First-principles data

* LiTaRuSn in F-43m: PET-MAD-S 1.6+D3(BJ) (machine-learned potential) isotropic shear modulus μ (Hill approximation) 70.54 GPa, Young's modulus (Voigt–Reuss–Hill average) 187.6 GPa, single-crystal elastic constant C11 248.3 GPa, single-crystal elastic constant C12 151.4 GPa, single-crystal elastic constant C44 90.76 GPa, ν_H 0.330
* LiCd2GaS4 in I-42m: PBEsol bulk modulus 52 GPa
* Sc3CuZn3Si2 in P-62m: HSE06 (remark: doubtful: it includes the strain energy of another functional's geometry) formation energy from the elements -0.6 eV atom⁻¹
* HfRuCuSi2 in I-4m2: HSE06 V/N 15 A^3/atom
* HfTi4S10 in C2/m, +1.6% biaxial strain in the (001) plane: PBEsol0 calculated band gap E_g 1.4 eV
* ScGa2Al2N5 in R3m: PBEsol (remark: without LO-TO splitting) top zone-centre optical mode 782 cm^-1
* Zr2Ru3PtSi3 in Amm2: PBEsol Debye temperature (elastic) 415.5 K
* SrCu in R-3m: r2SCAN V/N 31 A^3/atom
* Pb2AlNbO6 in Fm-3m: PBEsol average electron effective mass 0.56 m0
* RbAuSeS2 in C2/c: PBEsol V/N 27 A^3/atom
* CuAl2AsS2 in I-4m2: PBEsol Debye temperature (elastic) 388.0 K
* NiPtAl4 in P4/mmm: HISS (remark: doubtful) highest zone-center phonon frequency of the computed cell 360.6 cm^-1
* Si9C in R3m: r2SCAN formation energy from the elements 0.2 eV atom⁻¹
* Ga2S3 in Imm2: r2SCAN Debye temperature (elastic) 318.2 K
* Ga2O3 in R-3: HSE06 calculated minimum direct energy gap 4.858 eV [experiment: Ga2O3 (β, C2/m): smallest direct gap = 4.9 eV (ARPES)]
* 2H-NbSe2, +3% shear deformation between [1-100] and [0001]: r2SCAN density of states within about 0.2 eV of the Fermi energy 0.926 states/eV per atom
* Al2C in P-3m1: RPA@r2SCAN formation energy from the elements -0.1 eV atom⁻¹
* LaAl2C2 in P-3m1: r2SCAN ρ_ab (phonon-limited, 300 K) 17.64 μΩ-cm, c-axis resistivity due to electron-phonon scattering at 300 K 241.0 μΩ-cm, EPC constant λ 0.447, 300 K electron mean free path 6.949 nm
* CaAgZn2Al in Imm2, at the lattice parameters of SrAgZn2Al: SCAN calculated band gap E_g 0.0 eV
* InPO4 in I41/amd: N12 average electron effective mass 0.39 m0
* Rb2NbSeCl5 in I4mm: HSE06 calculated band gap E_g 2.6 eV
* Sn3TaC in Pm-3m: r2SCAN+D3(BJ)+SOC V/N 19 A^3/atom
* HgZn4SSe4 in R3m, -0.5% biaxial strain parallel to (10-10): r2SCAN (remark: without LO-TO splitting) top zone-centre optical mode 320 cm^-1
* Ni3Ag3O4 in R-3m: HSE06 (remark: doubtful: the cell isn't fully relaxed) magnetization M 0.5 Bohr magnetons per atom